Computed values

| Formula | System | Method | Remark | Shortest bond length I-Zr (to the surface) [Å] | Longest bond length I-Zr (to the surface) [Å] | Height above the adsorbate-free surface's top heavy atom [Å] |
|---|---|---|---|---|---|---|
| clean monoclinic ZrO2(-111) surface | I atom (bonded to 2 Zr of the surface) of reacted SiH2I2 (split into H2ISi (on O and Zr) and I (on Zr)), coverage 0.75 per nm² | r2SCAN+rVV10 | other products may be lower | 3.02 | 3.31 | 1.4 |